* tetragonal MoSi2(110) surface (Mo/Si-terminated) containing one Ge-on-Si point defect at a depth of 2.3 Å: BEEF-vdW on rescaled rev-vdW-DF2 geometries (remark: the same calculation in rev-vdW-DF2 missed its lab check on pure metals) substitution energy (Ge taken from solid Ge, Si returned to solid Si) 0.80 eV, segregation energy (from the like site 4.5 Å deep, negative if this site is favored) 0.06 eV
* parallel bilayer of boron phosphide on WS2 with its upper layer shifted 5/6 of the cell's long diagonal from AbA Ab stacking, sites lettered from the bottom, anions in capitals, strained to a common lattice, AbA Bc is at 1/3: r2SCAN+rVV10 (remark: not checked against measurements) energy relative to AbA Bc stacking 37.90 meV per unit cell, interlayer spacing between the facing atomic planes 3.661 Å, electrostatic potential step (vacuum above minus below) 92.3 mV
* rock-salt TiC (space group Fm-3m), N migration by the vacancy mechanism, path: the lowest for long-range travel, on C's site, paired with a vacancy of C: RPBE (remark: a rival form or path lies close; not checked against measurements) migration volume (positive if pressure raises the barrier) 8.6 Å³, slope of the migration barrier with tensile biaxial strain in the (001) plane (minimum over orientations) -293 meV/%, slope of the migration barrier with tensile biaxial strain in the (001) plane (maximum over orientations) -144 meV/%, slope of the migration barrier with tensile strain under uniaxial stress along [100] (minimum over orientations) -117 meV/%, slope of the migration barrier with tensile strain under uniaxial stress along [100] (maximum over orientations) 2 meV/%
* h-boron nitride, P-for-N substitution: HSE06 highest stable charge 1 e
* pair of neutral Si and Lu atoms in vacuum, pair energy minus the sum of the isolated-atom energies, lowest state found: scalar-relativistic MP2 (remark: not checked against measurements) interaction energy (0.5 Å apart) 1420.1 eV, interaction energy (0.6 Å apart) 773.1 eV, interaction energy (0.7 Å apart) 452.3 eV, interaction energy (0.8 Å apart) 282.3 eV, interaction energy (0.9 Å apart) 182.0 eV, interaction energy (1 Å apart) 117.1 eV
* one additional C atom incorporated in an amorphous TaN matrix, in one cell, at the highest saddle of the easiest endless path, with nearby atoms N 1.87, Ta 2.04, Ta 2.05, Ta 2.20 Å away: r2SCAN (remark: a learned potential made the glass) imaginary vibrational frequency of C in the fixed host (lowest of three modes) 393 cm⁻¹, vibrational frequency of C in the fixed host (middle of three modes) 455 cm⁻¹, vibrational frequency of C in the fixed host (highest of three modes) 821 cm⁻¹
* Ag (space group Fm-3m), Rh on Ag's site, 108-site supercell: r2SCAN magnetic moment of Rh 0.00 μB
* anatase titanium dioxide (space group I4_1/amd, #141), Cu-for-Ti substitution, charge +1, spin 2, about Cs symmetry, nucleus: Cu with 6 O at 1.94 to 2.04 Å, part of the defect and with the most spin: HSE06 (remark: transition-metal guests' couplings missed their lab check; a lower, rearranged state exists; much of the isotropic part may be the PAW potential's error; the orbital term is left out, and may be large) isotropic ⁶³Cu hyperfine coupling a -162 MHz
* H3PO4-facilitated splitting of the Si–N linkage of Si(NH2)3-NHSi(NH2)3 (a molecular model of silicon nitride) by water in aqueous media, with 3 extra explicit water molecules and 1 M etchant, via an associative route: ωB97M-V/C-PCM//B3LYP-D4 (remark: this method missed its lab check; in ωB97M-V/SMD it lies below a neighboring minimum, so is no barrier from that side) Gibbs energy of the second transition state relative to the separated reactants (H transfer, 25 °C) -12.2 kJ/mol
* amorphous Al2O3 with 7.2 OH per nm², reaction O-H* + AlMe2(OiPr) → O-AlMe(OiPr)* + CH4 (AlMe2(OiPr) = isopropoxodimethylaluminium), 1.11 nm² cell: HSE06-D3(BJ)//r2SCAN+rVV10 (remark: r2SCAN+rVV10 missed its lab check on barriers; one patch of a glass that a learned potential made; the slab has a lower form) transition-state energy (relative to the separated reactants) -1.89 eV
* amorphous SiO2 with 4.1 OH/nm², reaction O-H* + Mo(PhEt)2 → O-Mo(PhEt)(PhEt·H)* (Mo(PhEt)2 = bis(ethylbenzene)molybdenum) at a full inhibitor layer of (dimethylamino)trimethylsilane (bound by SiMe3(NMe2) + H* → SiC3H9* + C2H7N; 2.8 per nm²), less one molecule per cell,, 1.45 nm² periodic slab model: ωB97M-V//r2SCAN+rVV10 (remark: not checked against measurements; a spectator ligand has slipped on or left its metal; from a constrained structure, not a true saddle; one patch of a glass that a learned potential made; the slab has a lower form) transition-state energy (relative to the separated reactants) 1.64 eV, activation barrier (from the adsorbed state) 2.63 eV
* surface-bound NH2 on the (211) facet of rhodium, periodic surface cell of 1.07 square nanometres: optB88-vdW//rev-vdW-DF2 (remark: the surface itself rearranges; lies above a mixture of thinner and denser layers in rev-vdW-DF2) mean formation energy per adsorbate (13.1 per nm², against NH3(g) and H2(g)) 0.01 eV
* decomposition of chemisorbed or physisorbed SiClI3 to surface-bound SiClI2 and I on Ni/Si-terminated NiSi(111): r2SCAN+rVV10//rev-vdW-DF2 (remark: the same calculation in rev-vdW-DF2 missed its lab check; the saddle is mainly another motion than the bond's breaking) activation barrier from the adsorbed reactant 0.19 eV, energy of the transition state relative to the gas-phase reactant -0.63 eV
* gaseous SbCl2(OEt), name: dichloro(ethoxo)antimony: ωB97M-V without VV10//ωB97X-D3(BJ) (remark: not checked against measurements) mean static electronic polarizability 14.5 Å³
* TiN (100), bare, bis(cyclopentadienyl)dihydridomolybdenum adsorbed, supercell area 1.16 nm², p_gas = 10 Pa: transition-state theory on optB88-vdW//r2SCAN+rVV10 (remark: not checked against measurements; crowded by its periodic images; the adsorbed molecule has a nearly broken bond) log10 of the equilibrium fractional coverage by the intact molecule, ignoring reactions (250 °C) 0.0
* hydrogen-terminated silicon (110) with one Si-H bond per top-layer atom, etch step (*Si)(*SiH)2Si(OH) + H2O(g) → (*SiH)2Si(OH)2 + *SiH (H2O breaking the Si-Si back bond), lateral cell size: 1.25 nm²: HSE06-D3(BJ)//r2SCAN+rVV10 (remark: its k-points omit Γ, so the gap may be too wide) theoretical gap of the thin slab with its surface states (before the step) 2.51 eV, highest occupied level of the slab (before the step, relative to vacuum) -5.63 eV, lowest unoccupied level of the slab (before the step, relative to vacuum) -3.12 eV, theoretical gap of the thin slab with its surface states (at the transition state) 2.37 eV, theoretical gap of the thin slab with its surface states (with the products adsorbed) 2.54 eV
* Al(C2H5)* + H* → Al* + C2H6* on the Al-terminated Al3Ta(110) surface: RPBE//rev-vdW-DF2 (remark: this method puts whole depositions too far uphill) reaction energy (each species adsorbed separately) -0.81 eV
* Ru self-diffusion in bulk hcp Ru: RPBE (remark: the same calculation in r2SCAN missed its lab check) activation energy including any defect formation 4.91 eV
* ZrO2, tetragonal, S.G. P42/nmc, cation sites 6.25% Si and 6.25% Ti, zero external stress, random alloy modelled by one Zr28Si2Ti2O64 SQS: PBEsol (remark: not checked against measurements; the tetragonal cell is distorted, and is tetragonal only on average; the cell is held, and may deform if free) mean optical permittivity 5.54
* bare Mo(110), Mo(C6H6)2 adsorbed on a full inhibitor layer of (dimethylamino)trimethylsilane (bound by SiMe3(NMe2) → SiC5H14N* + ½ H2; 2.0 per nm²), 1.54 nm² cell: transition-state theory on r2SCAN+rVV10 (remark: not checked against measurements; a structure isn't fully relaxed; with estimated vibrations) Arrhenius activation energy of molecular desorption (250 °C) 0.54 eV, log10 of the prefactor of molecular desorption in s⁻¹ (250 °C) 16.4, log10 of the rate constant of molecular desorption in s⁻¹ (150 °C) 10.0, log10 of the rate constant of molecular desorption in s⁻¹ (250 °C) 11.2, log10 of the rate constant of molecular desorption in s⁻¹ (350 °C) 12.0
* one Pd atom on free-standing pristine graphene: r2SCAN+rVV10 (remark: this method missed its lab check) binding energy (at its deepest site, against the free atom, positive if bound) 1.52 eV, energy relative to the free atom (at the transition state for passing through) 8.96 eV, energy relative to bulk Pd (at its deepest site) 2.92 eV, energy relative to bulk Pd (at the transition state for passing through) 13.40 eV
* amorphous HfO2 with 6.7 OH per nm², bis(ethylcyclopentadienyl)ruthenium adsorbed on a full inhibitor layer of trimethoxy(propyl)silane (bound by Si(nPr)(OMe)3 + H* → SiC5H13O2* + CH4O; 2.5 per nm²), 1.19 nm² cell: r2SCAN+rVV10 (remark: one patch of a glass that a learned potential made) shortest distance from the molecule's H to an inhibitor's O 2.49 Å, height of the precursor's Ru above the undisturbed layer's top heavy atom 1.7 Å, net Bader charge of the adsorbed molecule 0.01 e
* 4H-silicon carbide, Hf-for-Si substitution, 1×10²⁰ cm⁻³ neutral defects on silicon k sites in 4H: HSE06 (partly with r2SCAN force constants) + T-matrix and Boltzmann transport (remark: the same calculation in r2SCAN missed its lab check; from a small supercell, whose images affect the defect strongly) mean phonon-defect scattering rate (2 THz) 5.6 ns⁻¹, mean phonon-defect scattering rate (3 THz) 350 ns⁻¹, mean phonon-defect scattering rate (4 THz) 460 ns⁻¹, mean phonon-defect scattering rate (6 THz) 80 ns⁻¹, mean phonon-defect scattering rate (8 THz) 78 ns⁻¹, mean phonon-defect scattering rate (12 THz) 76 ns⁻¹
* (010) surface of fluorinated β-Ga2O3, 11.6 F atoms/nm², ligand transfer F* + HI → I* + HF, which hands I to a top Ga atom (originally bonded to 3 F and 2 O), in-plane supercell area: 1.37 nm2: rev-vdW-DF2//r2SCAN+rVV10 (remark: not checked against measurements; the ligand ends on another atom; the surface is metastable, as it has a lower form) reaction energy (from the separated reactants to the separated products) -0.58 eV, desorption energy of the gaseous product 0.62 eV
* Cu (space group Fm-3m), C-S pair (interstitial C and S on Cu's site), 108-site supercell, 1.75 Å apart, sharing no host neighbours, C beside 4 Cu: RPBE on rescaled r2SCAN geometries (remark: not checked against measurements) binding energy (positive if they attract) -0.025 eV
* GaN (space group P63mc), I1 stacking fault on (0001), with 2×10²⁰ free electrons per cm³: PBEsol on r2SCAN geometries (remark: not checked against measurements) fault energy 18.6 mJ/m²
* cation-anion co-doped m-ZrO2 (P21/c), La on 6.25% of cation sites, F on 3.12% of anion sites, zero external stress, random alloy modelled by one Zr30La2O62F2 SQS: r2SCAN+rVV10 effective coordination number of La 6.7, mean bond length of La 2.366 Å, effective coordination number of Zr 6.7, mean bond length of Zr 2.145 Å, effective coordination number of O 3.4, mean bond length of O 2.150 Å
* amorphous SiBCN with 8 at.% H (Si28B24N54C8H10 model), one CO2 molecule: transition-state theory on rev-vdW-DF2 on r2SCAN+rVV10 geometries (remark: not checked against measurements; the glass is a bond-switching model; may hold only below about 10^3 Pa; for the intact gas, which may also react with the glass; may be too low, as a cell with no path isn't counted; uncertain by an order of magnitude or more; a real film may be far more permeable; in some cells the gas reacts beyond the saddle) log10 of the permeability in mol/(m s Pa) (dilute gas, 25 °C, median over 3 cells) -32.5
* clean monoclinic ZrO2(-111), ordered monolayer of the carboxylic acid C13H26O2 (R-COOH → RCOO* + H*, R = dodecyl, H* on a surface anion), molecules packed at 2.25 per nm², 1 to a cell: rev-vdW-DF2 number of gauche bonds in the tails 0 per cell, mean number of bonds to the surface 2 per molecule, mean bond length from the molecule's O to the surface's Zr 2.25 Å
* gaseous neopentasilane (Si5H12), Si atom (bonded to 3 H and Si; one of 4 alike), isolated molecule: PBEsol ΔSCF on r2SCAN+rVV10 geometries core-level Si 2p3/2 binding energy (from the vacuum level, calibrated to one measured line) 106.29 eV, core-level Si 2p3/2 binding-energy shift (relative to Si bonded to 4 H in gaseous SiH4) -0.81 eV
* gas-phase reaction of NbCl5 with (CH3)3CNH2 to form Nb((CH3)3CNH)Cl4 by proton transfer and HCl elimination: PW6B95-D3(BJ)//ωB97X-D3(BJ) (remark: the same calculation in ωB97M-V missed its lab check on transition metals' reaction enthalpies) reaction enthalpy at 298 K 9.6 kJ/mol
* ZrN (zirconium nitride) (space group Fm-3m, #225), H bound to the Zr vacancy: PBEsol on rescaled r2SCAN geometries (remark: not checked against measurements) log10 of the vacancies per host atom needed to trap half of the H (100 °C) -12.7, log10 of the vacancies per host atom needed to trap half of the H (400 °C) -7.5, log10 of the vacancies per host atom needed to trap half of the H (800 °C) -5.1